Crystal, Space group, Theory, Plasma energy [eV], Fermi velocity vF (rms) [×10⁵ m/s], Product of resistivity and mean free path [×10⁻¹⁶ Ω m²], Lowest Drude plasma frequency [eV], Highest plasma frequency ωp in any direction [eV], Resistivity × MFP along the best axis [×10⁻¹⁶ Ω m²]
intermetallic NiPd2Pt3, "C2/c, #15", DFT (r2SCAN), 4.47, 3.15, 9.60, 3.66, 4.87, 8.26